First-principles data

When a substitutional Nb impurity at the Ga site in rhombohedral IGZO (ZnInGaO4) in R3m is calculated with r2SCAN with HSE06 band edges (remark: further charges may be stable), the no. of unpaired e⁻ (charge +2) is 0.00 and the no. of unpaired e⁻ (charge +1) is 1.
We ran r2SCAN with HSE06 band edges on a substitutional Al impurity at the Ti site in tetragonal TiSn2O4 in P4_2/mbc (remark: further charges may be stable) and found that its no. of unpaired e⁻ (charge 0) is 1 and its no. of unpaired e⁻ (charge -1) is 0.00.
When a Pd vacancy in orthorhombic MgPd2PtO6 in Cmmm is calculated with r2SCAN with HSE06 band edges (remark: further charges may be stable), the no. of unpaired e⁻ (charge -1) is 3, the no. of unpaired e⁻ (charge -2) is 2, the no. of unpaired e⁻ (charge -3) is 1 and the no. of unpaired e⁻ (charge -4) is 0.00.
We ran r2SCAN with HSE06 band edges on Ca vacancy in Ca2Zr3O8 in C2/m (remark: further charges may be stable) and found that its no. of unpaired e⁻ (charge +3) is 1, its no. of unpaired e⁻ (charge -1) is 1 and its no. of unpaired e⁻ (charge -2) is 0.00.
When Ni on Zn's site in Dy2ZnS4 in Pnma is calculated with r2SCAN with HSE06 band edges, the no. of unpaired e⁻ (charge +1) is 3, the no. of unpaired e⁻ (charge 0) is 2, the no. of unpaired e⁻ (charge -1) is 1 and the no. of unpaired e⁻ (charge -2) is 0.00.
When a substitutional N impurity at the O site in orthorhombic Ca2PdO4 in Pbam (at (x, y, z) = (0.21, 0.05, 0), Wyckoff 4g) is calculated with r2SCAN with HSE06 band edges, the no. of unpaired e⁻ (charge 0) is 1 and the no. of unpaired e⁻ (charge -1) is 0.00.
We ran r2SCAN+rVV10 with HSE06 band edges on a Te vacancy in monoclinic Cu2ZrTe3 in C2/m (4i Wyckoff site with reduced coordinates (0.42, 0, 0.64)) (remark: further charges may be stable) and found that its no. of unpaired e⁻ (charge +2) is 0.00 and its no. of unpaired e⁻ (charge +1) is 1.
When a substitutional Cl impurity at the O site in alpha-platinum(IV) oxide in P6_3mc (Wyck. 2b, frac. coords. 1/3 2/3 0.39) is calculated with r2SCAN+rVV10 with HSE06 band edges (remark: further charges may be stable), the no. of unpaired e⁻ (charge +1) is 0.00 and the no. of unpaired e⁻ (charge 0) is 1.
We ran r2SCAN with HSE06 band edges on an O self-interstitial in X1-lanthanum monosilicate and found that its no. of unpaired e⁻ (charge +2) is 0.00, its no. of unpaired e⁻ (charge +1) is 1, its no. of unpaired e⁻ (charge 0) is 0.00 and its no. of unpaired e⁻ (charge -2) is 0.00.
When a substitutional Li impurity at the Be site in tetragonal Be2SeS in I-42d is calculated with r2SCAN with HSE06 band edges (remark: further charges may be stable), the no. of unpaired e⁻ (charge 0) is 1 and the no. of unpaired e⁻ (charge -1) is 0.00.
When a Si vacancy in monoclinic Cu2SiS3 is calculated with r2SCAN with HSE06 band edges (remark: further charges may be stable), the no. of unpaired e⁻ (charge 0) is 0.00, the no. of unpaired e⁻ (charge -2) is 2 and the no. of unpaired e⁻ (charge -3) is 1.
When a Zn vacancy in kesterite-type copper zinc tin sulfide is calculated with r2SCAN with HSE06 band edges (remark: further charges may be stable), the no. of unpaired e⁻ (charge 0) is 0.00, the no. of unpaired e⁻ (charge -1) is 1 and the no. of unpaired e⁻ (charge -2) is 0.00.
We ran r2SCAN with HSE06 band edges on an As-on-Sn antisite defect in chalcopyrite BeSnAs2 and found that its no. of unpaired e⁻ (charge +1) is 0.00, its no. of unpaired e⁻ (charge 0) is 1 and its no. of unpaired e⁻ (charge -1) is 0.00.
When a substitutional F impurity at the Te site in orthorhombic Sr3TeS2 in Immm is calculated with r2SCAN+rVV10 with HSE06 band edges, the no. of unpaired e⁻ (charge +1) is 0.00 and the no. of unpaired e⁻ (charge 0) is 1.
We ran r2SCAN with HSE06 band edges on interstitial H in Ag2Mo2O7 in P-1 (remark: further charges may be stable) and found that its no. of unpaired e⁻ (charge +1) is 0.00 and its no. of unpaired e⁻ (charge 0) is 1.
When Eu on Hg's site in AgCuHgSiS4 in I-4 is calculated with r2SCAN with HSE06 band edges, the no. of unpaired e⁻ (charge +1) is 6 and the no. of unpaired e⁻ (charge 0) is 7.